First-principles data

formula	symmetry	theory	B_0 [GPa]	observed
TiW	Cmmm, orthorhombic	r2SCAN	199	-
ordered Mg₀.₂₅Cd₀.₇₅S	Pmn2₁, orthorhombic	r2SCAN+rVV10	62	-
Y3Pd7As4	C2/m	r2SCAN	132	-
ScHf	P6̄m2, hexagonal	r2SCAN	82	-
BaCa₆O(PO₄)₄	R3̄m, rhombohedral	r2SCAN	100	-
rock-salt InN	Fm-3m	r2SCAN+rVV10	191	bulk modulus = 170 GPa (rocksalt)
IrSb₂C₃O₃F₁₃	P1̄, triclinic	r2SCAN+rVV10	12	-
Nb4Sn3	I4/mmm	r2SCAN	146	-
NbRh3Al2	P4/mmm	r2SCAN	225	-
Ba₃AlAs₃	Cmce, orthorhombic	r2SCAN+rVV10	42	-
Sc₂SnN	P6₃/mmc, hexagonal	r2SCAN	117	-
Y₄Cu₂AuSb₈	P4̄m2, tetragonal	r2SCAN+rVV10	77	-
TbPt₂Be₂	P4/nmm, tetragonal	r2SCAN	143	-
chalcopyrite CuBSe₂	-	r2SCAN	97	-
Ag₃Sn₂Te₄	C2/c, monoclinic	r2SCAN+rVV10	48	-
MnPt₂Al₄	R3̄m, rhombohedral	r2SCAN+rVV10	153	-
Tl2BaSnTe4	I-42m	r2SCAN+rVV10	25	-
MgGaVO₄	P4₁22, tetragonal	r2SCAN+U	193	-
NiAs-type PtSb	-	r2SCAN+rVV10	144	-
Ga₄SnO₇	Pmn2₁, orthorhombic	r2SCAN	43	-
ordered Sr₀.₂₅Ca₀.₇₅Si	Pmm2, orthorhombic	r2SCAN	53	-
Na3Sr3GaAs4	P63mc	r2SCAN+rVV10	38	-
LiNd₄Se₅	I4/m, tetragonal	r2SCAN	66	-
Y₄BCl₅	C2/m, monoclinic	r2SCAN+rVV10	38	-
Zr₃SnO₈	P2, monoclinic	r2SCAN	155	-
Ti₃NbPb₂C₂	P3m1, trigonal	r2SCAN	125	-
LuNi₂Ge₂	I4/mmm, tetragonal	r2SCAN+rVV10	139	-
AgZn₂InS₄	I4̄2m, tetragonal	LDA	79	-
Ca2Zn3Ge	P-6m2	r2SCAN+rVV10	53	-
Ruddlesden–Popper Ca₃Mn₂O₇	Cmc2₁, orthorhombic	r2SCAN	168	-
ScInN2	Pmma	r2SCAN	161	-
Pd₂Sn₃	P6₃/mmc, hexagonal	r2SCAN	100	-